NH$_2$ adsorbate on the unpassivated Ta-terminated θ-TaN(0001) surface, coverage 1.12 per nm², intact by vdW-DF2 (remark: the surface is metastable, as it has a lower form; at best metastable, as a reacted form is lower in r2SCAN+rVV10) => shortest bond from adsorbate N to surface Ta 2.21 Å
W in No. 229, in shear on (110) along [001], other stresses relaxed by r²SCAN (remark: this method missed its lab check) => ideal shear strength (first peak of the true stress) 30.3 GPa, ratio of the ideal strength to the shear modulus 0.191
clean CoSi$_2$(111) with the surface stacking sequence Si/Co/Si, surface Co atom (bonded to 7 Si, and to Al of the adsorbate; 0.6 Å below the adsorbate-free surface's top heavy atom; one of 3 alike) beside reacted AlMe3 (split into CH3Al (on Co and Si) and 2 × CH3 (on Si)), coverage 0.91 per nm² by r2SCAN on r2SCAN+rVV10 geometries (remark: other products may be lower) => Bader charge of Co (ground state) -1.11 e, Bader charge of Co (with the core hole, counting its charge) -0.80 e, range of the initial-state Co 2p3/2 shifts over the like atoms (highest less lowest) 0.12 eV
amorphous SiO$_2$ with 4.1×10¹⁴ OH/cm², MoF6 adsorbed on a full inhibitor layer of ethanol (bound by EtOH + OH* → C2H5O* + H2O; 3.4 per nm²), 1.45 nm² cell, gas at 10 Pa by transition-state theory on r2SCAN+rVV10 (remark: not checked against measurements; one patch of a glass that a learned potential made; the slab has a lower form; with estimated vibrations) => log10 of the equilibrium fractional coverage by the intact molecule, ignoring reactions (400 °C) -9.1
the gas-phase reaction SbMe2Cl → SbMe2 + Cl by a collision-limit estimate on r2SCAN-D4//PBE0-D3(BJ) (remark: not checked against measurements) => log10 of an upper bound on the high-pressure rate constant in s⁻¹ (200 °C) -21.8, log10 of an upper bound on the high-pressure rate constant in s⁻¹ (300 °C) -15.1, log10 of an upper bound on the high-pressure rate constant in s⁻¹ (400 °C) -10.5
Si⁺ + S⁻ ion-pair channel in gas-phase electron–SiS collisions by B2GP-PLYP-D3(BJ)//ωB97X-D3(BJ) (remark: not checked against measurements) => thermochemical threshold energy at 0 K 12.18 eV
transition state for the gas-phase silylation reaction NbBr$_5$ + SiH$_4$ → Nb(SiH$_3$)Br$_4$ + HBr, singlet path by ωB97X-D3(BJ) => magnitude of the imaginary frequency 77 cm-1, total Hirshfeld charge on the first reactant's atoms 0.02 e
cleavage of the Ga–O bond by aqueous F⁻ in the Ga(OH)F(H$_2$O)-OGa(OH)$_2$(H$_2$O) cluster model of Ga$_2$O$_3$, 3 further explicit waters, etchant at 1 mol/L, a path on which the metal first binds the new group by LC-ωPBE-D3(BJ)/SMD//B3LYP-D4 (remark: this method missed its lab check; the metal has fewer neighbors than in many solids, so may react far more easily than its film; the metal may hold too few waters; ωB97M-V's barriers on metals are below measured ones; forms with a further bridge, which can be much lower, were left out) => Gibbs energy barrier at 25 °C (largest rise from the reactants or any minimum reached first) 24.9 kJ/mol, log10 of the Eyring rate per bond in s⁻¹ (25 °C, 1 mol/L of etchant) 8.4
reaction Zn(C2H5)(dmap)* → Zn(C2H5)* + dmap* on Cu(111), dmap: 1-dimethylamino-2-propoxide by r2SCAN+rVV10//rev-vdW-DF2 (remark: this method puts whole depositions too far uphill) => reaction energy (each species adsorbed separately) -0.34 eV
one Zn atom on unsupported monolayer h-BN with one missing N atom, at the transition state for passing through by r2SCAN+rVV10 => height above the sheet's mid-plane 0.93 Å, Bader charge of Zn 0.35 e, Hirshfeld moment of Zn 0.07 μB, net spin moment 1 μB, shortest Zn-B distance 1.90 Å, deformation energy of the sheet 4.69 eV
CCCCC* dissociation into CCCC* and C* on the Co/Si-terminated CoSi(100) surface by rev-vdW-DF2 (remark: not checked against measurements; the surface itself rearranges) => reaction energy (each species adsorbed separately) 0.81 eV
the gas-phase dissociation HfF4(thf) → HfF3(thf) + F, thf: tetrahydrofuran by PBE0-D3(BJ)//ωB97X-D3(BJ) (remark: not checked against measurements) => bond dissociation energy at 0 K 6.84 eV
reduction half-cell [Ge(OH)$_3$(H$_2$O)$_2$]⁺ + 2 e⁻ ⇌ [Ge(OH)$_3$]⁻ + 2 H$_2$O (aqueous) by LC-ωPBE-D3(BJ)/SMD//B3LYP-D4 with no outer waters and a literature proton hydration energy (remark: the same calculation in ωB97M-V/SMD missed its lab check; the method's mean absolute error on like measurements is 0.44 V) => standard reduction potential vs SHE -0.34 V
SiClI$_2$(a) → SiI$_2$(a) + Cl(a) step on the C49-TiSi$_2$(021) slab terminated by Si (bulk cell with a < c < b) by optB88-vdW//rev-vdW-DF2 (remark: not checked against measurements; the surface itself rearranges; an adsorbate has partly split) => reaction energy (each species adsorbed separately) -0.45 eV
dissociation of GaH(OH$_2$) into Ga(OH$_2$) and H in the gas phase by r2SCAN-D4//ωB97X-D3(BJ) (remark: not checked against measurements) => bond dissociation energy at 0 K 2.81 eV
C15 Al$_2$Ca by TASK (remark: not checked against measurements) => Fermi surface area summed over both spins 24.9 Å⁻², mean Fermi velocity 9.29 ×10⁵ m/s, density of states at the Fermi level 0.362 states/(eV atom)
Ga-P bond breaking by H$_3$PO$_4$(aq) in GaP modeled as a Ga(OH)$_2$(H$_2$O)-PH$_2$ cluster, 3 further explicit waters, etchant at 1 mol/L, a path on which the metal first binds the new group by LC-ωPBE-D3(BJ)/SMD//B3LYP-D4 (remark: this method missed its lab check; in ωB97M-V/SMD it lies below a neighboring minimum, so is no barrier from that side; includes the metal's uptake of water; the metal may hold too few waters) => Gibbs energy of the third transition state relative to the separated reactants (Ga-P breaks, 25 °C) -28.6 kJ/mol
zinc-blende SiC, H$_{\mathrm{C}}$ center, neutral, 1 unpaired electron, H relaxed off the site by r²SCAN => distance from H to Si (the 2 nearest Si among the neighbors of H and of its starting site) 1.63 Å, stretching force constant between H and Si (the 2 nearest Si among the neighbors of H and of its starting site) 2.5 eV/Å², distance from H to Si (the 3rd to 4th nearest Si among the neighbors of H and of its starting site) 2.53 Å, stretching force constant between H and Si (the 3rd to 4th nearest Si among the neighbors of H and of its starting site) 0.8 eV/Å²
non-crystalline In-Ga oxide of metal composition In:Ga = 1:1, O atom (neighbours Ga at 1.93 Å (which has 4 O), In at 2.08 Å (5 O), In at 2.22 Å (6 O), In at 2.32 Å (6 O); 2.05 Å from the defect) at an O vacancy (charge +2; the missing O was bonded to 4 In; nearest metals In at 2.1 Å, In at 2.2 Å, In at 2.5 Å, In at 2.7 Å and Ga at 3.7 Å) by r²SCAN (remark: not checked against measurements; a learned potential made the glass; without the cell's charged background, about 0.2 eV higher per unit of positive charge; with the core hole its sign may differ) => initial-state O 1s binding-energy shift (relative to its element's mean in the defect-free film) 0.65 eV, initial-state O 1s binding-energy shift (relative to the same atom without the defect) 0.68 eV
SiH$_4$* → SiH$_3$* + H* on Ru/Si-terminated RuSi(110) with the CsCl structure by r2SCAN+rVV10//rev-vdW-DF2 (remark: not checked against measurements) => reaction energy (each species adsorbed separately) 0.05 eV
wurtzite ZnO, Ga$_{\mathrm{Zn}}$-Na$_{\mathrm{Zn}}$, charge 0 by r²SCAN => Bader charge of Zn (one atom 3.6 Å from the defect's centre) 1.27 e, Bader charge of Zn (mean over 5 atoms 4.3 Å from the defect's centre) 1.27 e
Si vacancy with added H near the interface of SiO2 on the polar faces of 4H-SiC, 3.2 Å into the 4H-SiC from interface 1, the Si face, (0001), of 4H-SiC against SiO2 by TASK (remark: one site in one model; a metastable level in HSE06; the defect moves or rebonds away from this site; a broken-symmetry spin state; the same calculation in HSE06 missed its lab check) => transition level above valence band of 4H-SiC (+1/0) 0.39 eV
gas-phase reaction TaEt5 + H2S → TaEt4(SH) + C2H6 by transition-state theory on CCSD(T)//PBE0-D3(BJ) (remark: not checked against measurements; the barrier from the reactants' complex may be much higher) => log10 of the rate per molecule in s⁻¹ under 100 Pa of the co-reactant (200 °C) -1.5, log10 of the rate per molecule in s⁻¹ under 100 Pa of the co-reactant (300 °C) -1.0, log10 of the rate per molecule in s⁻¹ under 100 Pa of the co-reactant (400 °C) -0.6
amorphous Ta$_2$O$_5$ with 4.7×10¹⁴ OH/cm², reaction O-H* + Ru(EtCp)2 → O-Ru(EtCp)* + EtCpH (Ru(EtCp)2 = bis(ethylcyclopentadienyl)ruthenium) at a full inhibitor layer of butylphosphonic acid (bound by BuPO3H2 + OH* → PC4H10O3* + H2O; 4.7 per nm²), less one molecule per cell,, 1.27 nm² cell by ωB97M-V//r2SCAN+rVV10 (remark: not checked against measurements; one patch of a glass that a learned potential made; the reference layer relaxed to a lower form; the slab has a lower form) => reaction energy (from the separated reactants to the adsorbed products) 1.43 eV
wurtzite AlN alloyed with B at 16.7% of the cation sites, (0001) film at +2% biaxial strain, one quasi-random Al40B8N48 cell, single domain by r²SCAN (remark: not checked against measurements) => elastic constant C11 370 GPa, elastic constant C12 119 GPa, elastic constant C13 113 GPa, elastic constant C33 355 GPa, elastic constant C44 128 GPa
gas-phase reaction GeH2 → GeH + H by a collision-limit estimate on CCSD(T)//PBE0-D3(BJ) (remark: not checked against measurements) => log10 of an upper bound on the high-pressure rate constant in s⁻¹ (200 °C) -15.9, log10 of an upper bound on the high-pressure rate constant in s⁻¹ (300 °C) -10.3, log10 of an upper bound on the high-pressure rate constant in s⁻¹ (400 °C) -6.4
amorphous InGaZnO4 with 6.9 OH per nm², reaction O-[C3H9Si]* + Ru(EtCp)2 → O-Ru(EtCp)* + [C3H9Si]EtCp (Ru(EtCp)2 = bis(ethylcyclopentadienyl)ruthenium) at a full inhibitor layer of (dimethylamino)trimethylsilane (bound by SiMe3(NMe2) + H* → SiC3H9* + C2H7N; 3.4 per nm²), less one molecule per cell,, 1.16 nm² cell by rev-vdW-DF2//r2SCAN+rVV10 (remark: not checked against measurements; from a constrained structure, not a true saddle; one patch of a glass that a learned potential made; the slab has a lower form) => transition-state energy (relative to the separated reactants) 5.02 eV, activation barrier (from the adsorbed state) 5.70 eV
free-standing (001) slab of polar orthorhombic (Pca21) ZrO$_2$ with 6 cation layers, polar axis c, with 1 × (OH⁻ added on the positive face and H⁺ added on the negative face) per 27 Å² cell by r2SCAN+rVV10 (remark: not checked against measurements) => change from the bulk in the spacing between cation layers 1 and 2 (counted from the polarization's positive face) -4.0 %, change from the bulk in the spacing between cation layers 2 and 3 (counted from the polarization's positive face) -0.6 %, change from the bulk in the spacing between cation layers 3 and 4 (counted from the polarization's positive face) -0.6 %, change from the bulk in the spacing between cation layers 4 and 5 (counted from the polarization's positive face) 0.4 %, change from the bulk in the spacing between cation layers 5 and 6 (counted from the polarization's positive face) -1.3 %
gaseous Ta(OEt)2, name: diethoxotantalum by ωB97M-V//ωB97X-D3(BJ) (remark: a ground state's spin is unsure) => Ta 6s share of the orbital emptied by vertical ionization 66 %, Ta 5d share of the orbital emptied by vertical ionization 32 %, root-mean-square radius of the orbital emptied by vertical ionization 1.8 Å
NMe3 adsorbed on amorphous Si3N4 with 4.3 NH2 and 4.3 NH per nm², coverage 0.86 per nm², intact by r2SCAN+rVV10 (remark: one small patch, and a learned potential made the glass; the surface is metastable, as it has a lower form) => deformation energy of the surface 0.11 eV, deformation energy of the adsorbate 0.01 eV, interaction energy of the deformed adsorbate and surface -0.68 eV, nonlocal dispersion term of the adsorption energy -0.28 eV
PbTaS2 in P63/mmc, r2SCAN structure by HSE06 + Boltzmann transport with a constant mean free path (remark: not checked against measurements) => transverse orbital magnetoresistance Δρ/ρ (averaged over three axes, with field times mean free path at 100 T nm) 1.0 %, transverse orbital magnetoresistance Δρ/ρ (averaged over three axes, with field times mean free path at 1000 T nm) 20 %, longitudinal orbital magnetoresistance Δρ/ρ (averaged over three axes, with field times mean free path at 100 T nm) 0.48 %, longitudinal orbital magnetoresistance Δρ/ρ (averaged over three axes, with field times mean free path at 1000 T nm) 5.8 %
threefold-coordinated Si atom bonded to two Ge and one O close to the interface between a HfO$_2$/SiO$_2$ bilayer and Si$_{0.75}$Ge$_{0.25}$(001) epitaxially strained to Si, 0.4 Å into the Si0.75Ge0.25 from interface 4, the lower (001) face of Si0.75Ge0.25 against SiO2, total charge +1, reaction: Si-H → bare Si + H in a nearby bond by r²SCAN (remark: one path at one site in one model; the bonds that change differ from those named; the same calculation in HSE06 missed its lab check) => energy of the transition state relative to the neutral passivated site alone and a hole at the valence edge of Si0.75Ge0.25 3.01 eV, energy of the final state relative to the neutral passivated site alone and a hole at the valence edge of Si0.75Ge0.25 1.92 eV